DFT results

r2SCAN meta-GGA gives In5Al3P5As3 in P3m1 a cell volume per atom of 25 A^3/atom.